According to r²SCAN+rVV10, monolayer PtS2 on TaS2 has an unrelaxed separation energy per unit area of 0.280 J/m², a monolayer–substrate separation of 3.242 angstrom, a work function Φ of the contact of 6.132 eV and a vacuum-level shift ΔE_vac upon sheet adsorption of -0.176 eV. According to r²SCAN+rVV10, monoclinic HfSe3 (001) with a paraelectric BaAl2O4 (0001) overlayer has an ideal work of separation (W_sep) of 0.38 J/m², a shortest distance across the interface of 2.73 angstrom and an interface dipole Δ of 0.59 eV.